Computed values

With LDA on r2SCAN+rVV10 geometries, we obtain for a ferroelectric Pca2_1 Hf0.5Zr0.5O2(001) film sandwiched between Mo(110) electrodes under short-circuit conditions (8 cation planes, ordered alloy, bcc Mo strained to fit the film, single-domain abrupt model, P vs cubic fluorite, top-interface electrode layer of Nb instead of Mo) (remark: not checked against measurements) a shift in the average of the top and bottom electron barriers on switching the polarization from down to up of 0.04 eV and an energy per unit area for upward polarization relative to downward of 0.33 J/m2.

Calculations on a short-circuited TiN(111)/Al0.67Sc0.33N(0001)/TiN(111) capacitor with a wurtzite film and Ti-terminated electrodes (8 cation planes thick, ordered alloy with zigzag chains of the rarer cation, rock-salt TiN strained to fit the film, single domain, with Mg in place of all the outermost cations at its top interface) with r2SCAN+rVV10 (remark: not checked against measurements; the electrode is strained by up to 5.6%; an interface reacted) yield a shift in the average of the top and bottom electron barriers on switching the polarization from down to up of -0.80 eV, an energy per unit area for upward polarization relative to downward of 0.49 J/m2 and a top-electrode voltage at which both polarization states are equally stable (to first order) of -0.22 V.